Computed values

compound, space group, system, method, remark, result
Mn2V3O8, "C2/m, monoclinic", "Bi(Mn) center, 1 in 4", HSE, doubtful: it includes the strain energy of another functional's geometry, substitutional energy 2.21 eV
ZrTa3V8, "P3m1, trigonal", "v(V)[0] center (site 3 of 4), 36-atom cell", GGA-PBEsol, -, electronic density of states near the Fermi level (within about 0.4 eV) 1.120 states/eV per atom